| Compound | Case | Theory | Remark | Result |
|---|---|---|---|---|
| gaseous C2H2 | 10 Pa mixed with 100 Pa of N<sub>2</sub> | unimolecular rate theory on ωB97M-V//PBE0-D3(BJ) | this method missed its lab check on main-group rates; faster routes may be missing | upper bound on the total one-step unimolecular decomposition rate constant, as log10(k/s⁻¹), at 100 °C -65.9; upper bound on the total one-step unimolecular decomposition rate constant, as log10(k/s⁻¹), at 200 °C -49.3; upper bound on the total one-step unimolecular decomposition rate constant, as log10(k/s⁻¹), at 300 °C -38.5; upper bound on the total one-step unimolecular decomposition rate constant, as log10(k/s⁻¹), at 400 °C -30.9 |
| gaseous CuF | 10 Pa mixed with 100 Pa of N<sub>2</sub> | unimolecular rate theory on ωB97M-V//PBE0-D3(BJ) | this method missed its lab check on main-group rates | upper bound on the total one-step unimolecular decomposition rate constant, as log10(k/s⁻¹), at 100 °C -50.5; upper bound on the total one-step unimolecular decomposition rate constant, as log10(k/s⁻¹), at 200 °C -38.4; upper bound on the total one-step unimolecular decomposition rate constant, as log10(k/s⁻¹), at 300 °C -30.6; upper bound on the total one-step unimolecular decomposition rate constant, as log10(k/s⁻¹), at 400 °C -25.0 |
| gaseous CH2C(OH)CHCO | 10 Pa mixed with 100 Pa of N<sub>2</sub> | unimolecular rate theory on CCSD(T)//PBE0-D3(BJ) | the same calculation in ωB97M-V missed its lab check on main-group rates; faster routes may be missing; the fastest channel needs a change of spin, so may be far slower; a species has a lower, rearranged form | upper bound on the total one-step unimolecular decomposition rate constant, as log10(k/s⁻¹), at 100 °C -20.2; upper bound on the total one-step unimolecular decomposition rate constant, as log10(k/s⁻¹), at 200 °C -12.1; upper bound on the total one-step unimolecular decomposition rate constant, as log10(k/s⁻¹), at 300 °C -6.8; upper bound on the total one-step unimolecular decomposition rate constant, as log10(k/s⁻¹), at 400 °C -3.3; T at which k<sub>uni</sub>,max = 0.01 s⁻¹ (upper bound, all one-step unimolecular decomposition channels) 450 °C |
| gaseous cyclo[CHCHCHCHCHCHCHCH] | 10 Pa mixed with 100 Pa of N<sub>2</sub> | unimolecular rate theory on ωB97M(2)//PBE0-D3(BJ) | the same calculation in ωB97M-V missed its lab check on main-group rates; faster routes may be missing | upper bound on the total one-step unimolecular decomposition rate constant, as log10(k/s⁻¹), at 100 °C -40.1; upper bound on the total one-step unimolecular decomposition rate constant, as log10(k/s⁻¹), at 200 °C -27.9; upper bound on the total one-step unimolecular decomposition rate constant, as log10(k/s⁻¹), at 300 °C -19.9; upper bound on the total one-step unimolecular decomposition rate constant, as log10(k/s⁻¹), at 400 °C -14.3 |
| gaseous IrO3 | 10 Pa in 100 Pa of N2 | unimolecular rate theory on PBE0-D3(BJ) | the same calculation in ωB97M-V missed its lab check on main-group rates | upper bound on the total one-step unimolecular decomposition rate constant, as log10(k/s⁻¹), at 100 °C -44.2; upper bound on the total one-step unimolecular decomposition rate constant, as log10(k/s⁻¹), at 200 °C -32.2; upper bound on the total one-step unimolecular decomposition rate constant, as log10(k/s⁻¹), at 300 °C -24.5; upper bound on the total one-step unimolecular decomposition rate constant, as log10(k/s⁻¹), at 400 °C -19.1 |
| gaseous CF2O | 10 Pa mixed with 100 Pa of N<sub>2</sub> | unimolecular rate theory on ωB97M-V//PBE0-D3(BJ) | this method missed its lab check on main-group rates | upper bound on the total one-step unimolecular decomposition rate constant, as log10(k/s⁻¹), at 100 °C -58.2; upper bound on the total one-step unimolecular decomposition rate constant, as log10(k/s⁻¹), at 200 °C -43.3; upper bound on the total one-step unimolecular decomposition rate constant, as log10(k/s⁻¹), at 300 °C -33.6; upper bound on the total one-step unimolecular decomposition rate constant, as log10(k/s⁻¹), at 400 °C -26.8 |
| gaseous Rh(acac)(cod) | 10 Pa in 100 Pa of N2, acac: acetylacetonate, cod: 1,5-cyclooctadiene | unimolecular rate theory on CCSD(T)//PBE0-D3(BJ) | the same calculation in ωB97M-V missed its lab check on main-group rates; faster routes may be missing | upper bound on the total one-step unimolecular decomposition rate constant, as log10(k/s⁻¹), at 100 °C -21.8; upper bound on the total one-step unimolecular decomposition rate constant, as log10(k/s⁻¹), at 200 °C -12.6; upper bound on the total one-step unimolecular decomposition rate constant, as log10(k/s⁻¹), at 300 °C -6.6; upper bound on the total one-step unimolecular decomposition rate constant, as log10(k/s⁻¹), at 400 °C -2.3; T at which k<sub>uni</sub>,max = 0.01 s⁻¹ (upper bound, all one-step unimolecular decomposition channels) 410 °C |
| gaseous cyclo[C(O)CH2CHCHCHCHCHCH] | 10 Pa in 100 Pa of N2 | unimolecular rate theory on ωB97M(2)//PBE0-D3(BJ) | the same calculation in ωB97M-V missed its lab check on main-group rates; faster routes may be missing; a species has a lower, rearranged form | upper bound on the total one-step unimolecular decomposition rate constant, as log10(k/s⁻¹), at 100 °C -35.5; upper bound on the total one-step unimolecular decomposition rate constant, as log10(k/s⁻¹), at 200 °C -24.5; upper bound on the total one-step unimolecular decomposition rate constant, as log10(k/s⁻¹), at 300 °C -17.3; upper bound on the total one-step unimolecular decomposition rate constant, as log10(k/s⁻¹), at 400 °C -12.2; T at which k<sub>uni</sub>,max = 0.01 s⁻¹ (upper bound, all one-step unimolecular decomposition channels) 770 °C |
| gaseous MoOBr2 | 10 Pa in 100 Pa of N2 | unimolecular rate theory on CCSD(T)//PBE0-D3(BJ) | the same calculation in ωB97M-V missed its lab check on main-group rates | upper bound on the total one-step unimolecular decomposition rate constant, as log10(k/s⁻¹), at 100 °C -36.8; upper bound on the total one-step unimolecular decomposition rate constant, as log10(k/s⁻¹), at 200 °C -26.4; upper bound on the total one-step unimolecular decomposition rate constant, as log10(k/s⁻¹), at 300 °C -19.7; upper bound on the total one-step unimolecular decomposition rate constant, as log10(k/s⁻¹), at 400 °C -15.1 |
| gaseous MoOI4 | 10 Pa mixed with 100 Pa of N<sub>2</sub> | unimolecular rate theory on ωB97M(2)//PBE0-D3(BJ) | the same calculation in ωB97M-V missed its lab check on main-group rates | upper bound on the total one-step unimolecular decomposition rate constant, as log10(k/s⁻¹), at 100 °C 4.2; upper bound on the total one-step unimolecular decomposition rate constant, as log10(k/s⁻¹), at 200 °C 5.3; upper bound on the total one-step unimolecular decomposition rate constant, as log10(k/s⁻¹), at 300 °C 5.9; upper bound on the total one-step unimolecular decomposition rate constant, as log10(k/s⁻¹), at 400 °C 6.2 |
| gaseous CHCCHCCCHCHO | 10 Pa mixed with 100 Pa of N<sub>2</sub> | unimolecular rate theory on PBE0-D3(BJ) | the same calculation in ωB97M-V missed its lab check on main-group rates; faster routes may be missing | upper bound on the total one-step unimolecular decomposition rate constant, as log10(k/s⁻¹), at 100 °C -23.9; upper bound on the total one-step unimolecular decomposition rate constant, as log10(k/s⁻¹), at 200 °C -15.2; upper bound on the total one-step unimolecular decomposition rate constant, as log10(k/s⁻¹), at 300 °C -9.6; upper bound on the total one-step unimolecular decomposition rate constant, as log10(k/s⁻¹), at 400 °C -5.5; T at which k<sub>uni</sub>,max = 0.01 s⁻¹ (upper bound, all one-step unimolecular decomposition channels) 515 °C |
| gaseous CH3C(CH3)NC(CH3)O | 10 Pa mixed with 100 Pa of N<sub>2</sub> | unimolecular rate theory on r²SCAN-D4//PBE0-D3(BJ) | the same calculation in ωB97M-V missed its lab check on main-group rates; faster routes may be missing | upper bound on the total one-step unimolecular decomposition rate constant, as log10(k/s⁻¹), at 100 °C -17.7; upper bound on the total one-step unimolecular decomposition rate constant, as log10(k/s⁻¹), at 200 °C -9.9; upper bound on the total one-step unimolecular decomposition rate constant, as log10(k/s⁻¹), at 300 °C -4.8; upper bound on the total one-step unimolecular decomposition rate constant, as log10(k/s⁻¹), at 400 °C -1.2; T at which k<sub>uni</sub>,max = 0.01 s⁻¹ (upper bound, all one-step unimolecular decomposition channels) 375 °C |
| gaseous Mo((CH3)3CN)2Cl2 | 10 Pa mixed with 100 Pa of N<sub>2</sub> | unimolecular rate theory on CCSD(T)//PBE0-D3(BJ) | the same calculation in ωB97M-V missed its lab check on main-group rates | upper bound on the total one-step unimolecular decomposition rate constant, as log10(k/s⁻¹), at 100 °C -18.0; upper bound on the total one-step unimolecular decomposition rate constant, as log10(k/s⁻¹), at 200 °C -10.0; upper bound on the total one-step unimolecular decomposition rate constant, as log10(k/s⁻¹), at 300 °C -4.7; upper bound on the total one-step unimolecular decomposition rate constant, as log10(k/s⁻¹), at 400 °C -1.0; T at which k<sub>uni</sub>,max = 0.01 s⁻¹ (upper bound, all one-step unimolecular decomposition channels) 370 °C |
| gaseous CHCCHCCHCHO | 10 Pa in 100 Pa of N2 | unimolecular rate theory on CCSD(T)//PBE0-D3(BJ) | the same calculation in ωB97M-V missed its lab check on main-group rates; faster routes may be missing | upper bound on the total one-step unimolecular decomposition rate constant, as log10(k/s⁻¹), at 100 °C -21.9; upper bound on the total one-step unimolecular decomposition rate constant, as log10(k/s⁻¹), at 200 °C -13.2; upper bound on the total one-step unimolecular decomposition rate constant, as log10(k/s⁻¹), at 300 °C -7.6; upper bound on the total one-step unimolecular decomposition rate constant, as log10(k/s⁻¹), at 400 °C -3.7; T at which k<sub>uni</sub>,max = 0.01 s⁻¹ (upper bound, all one-step unimolecular decomposition channels) 455 °C |
| gaseous WOCl2 | 10 Pa in 100 Pa of N2 | unimolecular rate theory on CCSD(T)//PBE0-D3(BJ) | the same calculation in ωB97M-V missed its lab check on main-group rates; a ground state's spin is unsure | upper bound on the total one-step unimolecular decomposition rate constant, as log10(k/s⁻¹), at 100 °C -47.3; upper bound on the total one-step unimolecular decomposition rate constant, as log10(k/s⁻¹), at 200 °C -34.6; upper bound on the total one-step unimolecular decomposition rate constant, as log10(k/s⁻¹), at 300 °C -26.4; upper bound on the total one-step unimolecular decomposition rate constant, as log10(k/s⁻¹), at 400 °C -20.7 |
| gaseous RhI3 | 10 Pa mixed with 100 Pa of N<sub>2</sub> | unimolecular rate theory on CCSD(T)//PBE0-D3(BJ) | the same calculation in ωB97M-V missed its lab check on main-group rates; the fastest channel needs a change of spin, so may be far slower; a large T1 diagnostic; the program warned about an electronic state; a ground state's spin is unsure | upper bound on the total one-step unimolecular decomposition rate constant, as log10(k/s⁻¹), at 100 °C -13.9; upper bound on the total one-step unimolecular decomposition rate constant, as log10(k/s⁻¹), at 200 °C -8.6; upper bound on the total one-step unimolecular decomposition rate constant, as log10(k/s⁻¹), at 300 °C -5.2; upper bound on the total one-step unimolecular decomposition rate constant, as log10(k/s⁻¹), at 400 °C -2.9; T at which k<sub>uni</sub>,max = 0.01 s⁻¹ (upper bound, all one-step unimolecular decomposition channels) 450 °C |
| gaseous CH3CN | 10 Pa mixed with 100 Pa of N<sub>2</sub> | unimolecular rate theory on ωB97M-V//PBE0-D3(BJ) | this method missed its lab check on main-group rates; faster routes may be missing | upper bound on the total one-step unimolecular decomposition rate constant, as log10(k/s⁻¹), at 100 °C -40.4; upper bound on the total one-step unimolecular decomposition rate constant, as log10(k/s⁻¹), at 200 °C -28.7; upper bound on the total one-step unimolecular decomposition rate constant, as log10(k/s⁻¹), at 300 °C -21.2; upper bound on the total one-step unimolecular decomposition rate constant, as log10(k/s⁻¹), at 400 °C -16.0 |
| gaseous NbCl4 | 10 Pa in 100 Pa of N2 | unimolecular rate theory on ωB97M(2)//PBE0-D3(BJ) | the same calculation in ωB97M-V missed its lab check on main-group rates | upper bound on the total one-step unimolecular decomposition rate constant, as log10(k/s⁻¹), at 100 °C -38.7; upper bound on the total one-step unimolecular decomposition rate constant, as log10(k/s⁻¹), at 200 °C -27.1; upper bound on the total one-step unimolecular decomposition rate constant, as log10(k/s⁻¹), at 300 °C -19.7; upper bound on the total one-step unimolecular decomposition rate constant, as log10(k/s⁻¹), at 400 °C -14.7 |
| gaseous Al(Me-amd)Cl2 | 10 Pa in 100 Pa of N2, Me-amd: N,N'-dimethylacetamidinate | unimolecular rate theory on r²SCAN-D4//PBE0-D3(BJ) | the same calculation in ωB97M-V missed its lab check on main-group rates | upper bound on the total one-step unimolecular decomposition rate constant, as log10(k/s⁻¹), at 100 °C -19.6; upper bound on the total one-step unimolecular decomposition rate constant, as log10(k/s⁻¹), at 200 °C -12.5; upper bound on the total one-step unimolecular decomposition rate constant, as log10(k/s⁻¹), at 300 °C -7.9; upper bound on the total one-step unimolecular decomposition rate constant, as log10(k/s⁻¹), at 400 °C -4.6; T at which k<sub>uni</sub>,max = 0.01 s⁻¹ (upper bound, all one-step unimolecular decomposition channels) 510 °C |
| gaseous WO2 | 10 Pa in 100 Pa of N2 | unimolecular rate theory on ωB97M-V//PBE0-D3(BJ) | this method missed its lab check on main-group rates; unsure, as CCSD(T) disagrees; spin-contaminated; spin-orbit coupling is treated only roughly; a ground state's spin is unsure | upper bound on the total one-step unimolecular decomposition rate constant, as log10(k/s⁻¹), at 100 °C -78.1; upper bound on the total one-step unimolecular decomposition rate constant, as log10(k/s⁻¹), at 200 °C -59.6; upper bound on the total one-step unimolecular decomposition rate constant, as log10(k/s⁻¹), at 300 °C -47.5; upper bound on the total one-step unimolecular decomposition rate constant, as log10(k/s⁻¹), at 400 °C -39.0 |
| gaseous BF3 | 10 Pa mixed with 100 Pa of N<sub>2</sub> | unimolecular rate theory on CCSD(T)//PBE0-D3(BJ) | the same calculation in ωB97M-V missed its lab check on main-group rates | upper bound on the total one-step unimolecular decomposition rate constant, as log10(k/s⁻¹), at 100 °C -85.1; upper bound on the total one-step unimolecular decomposition rate constant, as log10(k/s⁻¹), at 200 °C -64.3; upper bound on the total one-step unimolecular decomposition rate constant, as log10(k/s⁻¹), at 300 °C -50.8; upper bound on the total one-step unimolecular decomposition rate constant, as log10(k/s⁻¹), at 400 °C -41.4 |
| gaseous HfCl3 | 10 Pa mixed with 100 Pa of N<sub>2</sub> | unimolecular rate theory on PBE0-D3(BJ) | the same calculation in ωB97M-V missed its lab check on main-group rates | upper bound on the total one-step unimolecular decomposition rate constant, as log10(k/s⁻¹), at 100 °C -56.0; upper bound on the total one-step unimolecular decomposition rate constant, as log10(k/s⁻¹), at 200 °C -41.4; upper bound on the total one-step unimolecular decomposition rate constant, as log10(k/s⁻¹), at 300 °C -31.9; upper bound on the total one-step unimolecular decomposition rate constant, as log10(k/s⁻¹), at 400 °C -25.3 |
| gaseous CH2CHCHCO | 10 Pa mixed with 100 Pa of N<sub>2</sub> | unimolecular rate theory on ωB97M-V//PBE0-D3(BJ) | this method missed its lab check on main-group rates; faster routes may be missing; the fastest channel needs a change of spin, so may be far slower; a species has a lower, rearranged form | upper bound on the total one-step unimolecular decomposition rate constant, as log10(k/s⁻¹), at 100 °C -20.2; upper bound on the total one-step unimolecular decomposition rate constant, as log10(k/s⁻¹), at 200 °C -12.3; upper bound on the total one-step unimolecular decomposition rate constant, as log10(k/s⁻¹), at 300 °C -7.4; upper bound on the total one-step unimolecular decomposition rate constant, as log10(k/s⁻¹), at 400 °C -4.0; T at which k<sub>uni</sub>,max = 0.01 s⁻¹ (upper bound, all one-step unimolecular decomposition channels) 485 °C |
| gaseous IrF4 | 10 Pa mixed with 100 Pa of N<sub>2</sub> | unimolecular rate theory on PBE0-D3(BJ) | the same calculation in ωB97M-V missed its lab check on main-group rates | upper bound on the total one-step unimolecular decomposition rate constant, as log10(k/s⁻¹), at 100 °C -36.5; upper bound on the total one-step unimolecular decomposition rate constant, as log10(k/s⁻¹), at 200 °C -25.6; upper bound on the total one-step unimolecular decomposition rate constant, as log10(k/s⁻¹), at 300 °C -18.7; upper bound on the total one-step unimolecular decomposition rate constant, as log10(k/s⁻¹), at 400 °C -13.9 |
| gaseous CFCOH | 10 Pa mixed with 100 Pa of N<sub>2</sub> | unimolecular rate theory on PBE0-D3(BJ) | the same calculation in ωB97M-V missed its lab check on main-group rates; faster routes may be missing | upper bound on the total one-step unimolecular decomposition rate constant, as log10(k/s⁻¹), at 100 °C -22.1; upper bound on the total one-step unimolecular decomposition rate constant, as log10(k/s⁻¹), at 200 °C -14.7; upper bound on the total one-step unimolecular decomposition rate constant, as log10(k/s⁻¹), at 300 °C -10.1; upper bound on the total one-step unimolecular decomposition rate constant, as log10(k/s⁻¹), at 400 °C -6.8; T at which k<sub>uni</sub>,max = 0.01 s⁻¹ (upper bound, all one-step unimolecular decomposition channels) 645 °C |
| gaseous RuCl3 | 10 Pa in 100 Pa of N2 | unimolecular rate theory on CCSD(T)//PBE0-D3(BJ) | the same calculation in ωB97M-V missed its lab check on main-group rates; the program warned about an electronic state; spin-orbit coupling is treated only roughly | upper bound on the total one-step unimolecular decomposition rate constant, as log10(k/s⁻¹), at 100 °C -15.9; upper bound on the total one-step unimolecular decomposition rate constant, as log10(k/s⁻¹), at 200 °C -10.2; upper bound on the total one-step unimolecular decomposition rate constant, as log10(k/s⁻¹), at 300 °C -6.5; upper bound on the total one-step unimolecular decomposition rate constant, as log10(k/s⁻¹), at 400 °C -4.0; T at which k<sub>uni</sub>,max = 0.01 s⁻¹ (upper bound, all one-step unimolecular decomposition channels) 510 °C |
| gaseous CH3CH(OH)CH2NCH2 | 10 Pa mixed with 100 Pa of N<sub>2</sub> | unimolecular rate theory on ωB97M(2)//PBE0-D3(BJ) | the same calculation in ωB97M-V missed its lab check on main-group rates; faster routes may be missing | upper bound on the total one-step unimolecular decomposition rate constant, as log10(k/s⁻¹), at 100 °C -23.7; upper bound on the total one-step unimolecular decomposition rate constant, as log10(k/s⁻¹), at 200 °C -15.3; upper bound on the total one-step unimolecular decomposition rate constant, as log10(k/s⁻¹), at 300 °C -9.1; upper bound on the total one-step unimolecular decomposition rate constant, as log10(k/s⁻¹), at 400 °C -4.7; T at which k<sub>uni</sub>,max = 0.01 s⁻¹ (upper bound, all one-step unimolecular decomposition channels) 485 °C |
| gaseous TiBr3 | 10 Pa in 100 Pa of N2 | unimolecular rate theory on ωB97M-V//PBE0-D3(BJ) | this method missed its lab check on main-group rates; unsure, as CCSD(T) disagrees | upper bound on the total one-step unimolecular decomposition rate constant, as log10(k/s⁻¹), at 100 °C -33.2; upper bound on the total one-step unimolecular decomposition rate constant, as log10(k/s⁻¹), at 200 °C -23.6; upper bound on the total one-step unimolecular decomposition rate constant, as log10(k/s⁻¹), at 300 °C -17.4; upper bound on the total one-step unimolecular decomposition rate constant, as log10(k/s⁻¹), at 400 °C -13.1 |
| gaseous WO2Cl | 10 Pa mixed with 100 Pa of N<sub>2</sub> | unimolecular rate theory on CCSD(T)//PBE0-D3(BJ) | the same calculation in ωB97M-V missed its lab check on main-group rates | upper bound on the total one-step unimolecular decomposition rate constant, as log10(k/s⁻¹), at 100 °C -48.7; upper bound on the total one-step unimolecular decomposition rate constant, as log10(k/s⁻¹), at 200 °C -35.7; upper bound on the total one-step unimolecular decomposition rate constant, as log10(k/s⁻¹), at 300 °C -27.3; upper bound on the total one-step unimolecular decomposition rate constant, as log10(k/s⁻¹), at 400 °C -21.5 |
| gaseous SiBr4 | 10 Pa in 100 Pa of N2 | unimolecular rate theory on PBE0-D3(BJ) | the same calculation in ωB97M-V missed its lab check on main-group rates | upper bound on the total one-step unimolecular decomposition rate constant, as log10(k/s⁻¹), at 100 °C -32.4; upper bound on the total one-step unimolecular decomposition rate constant, as log10(k/s⁻¹), at 200 °C -22.4; upper bound on the total one-step unimolecular decomposition rate constant, as log10(k/s⁻¹), at 300 °C -16.0; upper bound on the total one-step unimolecular decomposition rate constant, as log10(k/s⁻¹), at 400 °C -11.7 |
| gaseous CH3C(CH3)2CH3 | 10 Pa mixed with 100 Pa of N<sub>2</sub> | unimolecular rate theory on ωB97M(2)//PBE0-D3(BJ) | the same calculation in ωB97M-V missed its lab check on main-group rates | upper bound on the total one-step unimolecular decomposition rate constant, as log10(k/s⁻¹), at 100 °C -31.5; upper bound on the total one-step unimolecular decomposition rate constant, as log10(k/s⁻¹), at 200 °C -20.5; upper bound on the total one-step unimolecular decomposition rate constant, as log10(k/s⁻¹), at 300 °C -13.3; upper bound on the total one-step unimolecular decomposition rate constant, as log10(k/s⁻¹), at 400 °C -8.3; T at which k<sub>uni</sub>,max = 0.01 s⁻¹ (upper bound, all one-step unimolecular decomposition channels) 590 °C |
| gaseous Ru(dmpd)2 | 10 Pa in 100 Pa of N2, dmpd: 2,4-dimethylpentadienyl | unimolecular rate theory on r²SCAN-D4//PBE0-D3(BJ) | the same calculation in ωB97M-V missed its lab check on main-group rates | upper bound on the total one-step unimolecular decomposition rate constant, as log10(k/s⁻¹), at 100 °C -33.5; upper bound on the total one-step unimolecular decomposition rate constant, as log10(k/s⁻¹), at 200 °C -21.9; upper bound on the total one-step unimolecular decomposition rate constant, as log10(k/s⁻¹), at 300 °C -14.2; upper bound on the total one-step unimolecular decomposition rate constant, as log10(k/s⁻¹), at 400 °C -8.9; T at which k<sub>uni</sub>,max = 0.01 s⁻¹ (upper bound, all one-step unimolecular decomposition channels) 595 °C |